We ran r2SCAN+rVV10 on a surface N atom (bonded to 3 H and Ga; donating 2 H bonds to N, donating an H bond to O; 0.1 Å below the adsorbate-free surface's top heavy atom) beside reacted hexafluoroacetylacetone (enol) (split into C5HF6O2 (with no bond to the surface) and H (on N)) on GaN(0001) with three NH2 and one NH3 per four outermost Ga atoms, one on each (adsorbate coverage of 0.95 per nm²) (remark: the slab has an unscreened polarization field; other products may be lower) and found that its shortest bond length N-H is 1.02 Å, its longest bond length N-H is 1.05 Å, its bond length N-Ga is 1.97 Å, its shortest hydrogen-bond length from H to its acceptor (donated to N) is 1.81 Å and its hydrogen-bond length from H to its acceptor (donated to O) is 1.70 Å.